With RPBE//r²SCAN+rVV10, we obtain for the reaction N(surface) + 3 HF(g) → 3 F(surface) + NH3(g) on NbN(100), bare before modification, with each of 2.6 N per nm² replaced by 3 F (0.78 nm² supercell) (remark: not checked against measurements) an average ΔE of reaction over the coverage range from zero to the present coverage of -2.96 eV and a mean energy change of the reaction on going from 1.3 nm⁻² to this coverage of -2.40 eV.
With RPBE//r²SCAN+rVV10, we obtain for the reaction Br(g) → Br(surface) on ZrN (100) surface, bare before adsorption, with 2.4 × 10¹⁴ Br atoms/cm² adsorbed (0.84 nm² supercell) (remark: not checked against measurements) an average ΔE of reaction over the coverage range from zero to the present coverage of -3.58 eV.
Calculations on the reaction Br(surface) + 1/2 F2(g) → F(surface) + 1/2 Br2(g) on Si(100)-(2×1):Br (one Br on each dimer atom) with 3.4 Br per nm² replaced by F (1.18 nm² supercell) with r²SCAN+rVV10 (remark: this method missed its lab check on metals) yield an average ΔE of reaction over the coverage range from zero to the present coverage of -2.44 eV.
Calculations on the reaction Cl(surface) + 1/2 F2(g) → F(surface) + 1/2 Cl2(g) on Ge(100)-(2×1), with one Cl on each dimer atom, after replacing 0.8 Cl per nm² by F (1.28 nm² cell) with HSE06//r²SCAN+rVV10 (remark: r2SCAN+rVV10 missed its lab check on metals) yield an average ΔE of reaction over the coverage range from zero to the present coverage of -1.59 eV.
With rev-vdW-DF2//r²SCAN+rVV10, we obtain for the reaction N(surface) + 3/2 Br2(g) → 3 Br(surface) + 1/2 N2(g) on reconstructed bare β-Si3N4(0001) after substitution of Br for N (1.3 N sites per nm², 3 Br per site) (1.50 nm² supercell) (remark: not checked against measurements; a rebuilt layer, which a real surface needn't reach; its edge-sharing tetrahedra may be unusually reactive) an average ΔE of reaction over the coverage range from zero to the present coverage of -7.03 eV.
Calculations on the reaction O(surface) + Cl2(g) → 2 Cl(surface) + 1/2 O2(g) on initially bare (1-102) surface of α-Al2O3 after O → 2 Cl exchange at 0.8 O sites per nm² (1.22 nm² supercell) with r²SCAN+rVV10 (remark: not checked against measurements) yield an average ΔE of reaction over the coverage range from zero to the present coverage of -0.57 eV.
Calculations on the reaction 1/2 O2(g) → O(surface) on initially clean Ir(100) after adsorption of 3.4 O atoms per nm² (1.18 nm² supercell) with RPBE//r²SCAN+rVV10 (remark: r2SCAN+rVV10 missed its lab check) yield an average ΔE of reaction over the coverage range from zero to the present coverage of -1.68 eV and a mean energy change of the reaction on going from 0.9 nm⁻² to this coverage of -1.69 eV.